Calculated properties

Formula  Case  Functional  Remark  Position of the maximum in the electron ionisation cross-section [eV]
gaseous In(NEtMe)3  name: tris(ethylmethylamido)indium  binary-encounter-Bethe (BEB) theory on G0W0 levels//ωB97X-D3(BJ)  not checked against measurements  74
gaseous SnCl3(SMe)  name: trichloro(methanethiolato)tin  binary-encounter-Bethe (BEB) theory on G0W0 levels//ωB97X-D3(BJ)  not checked against measurements  66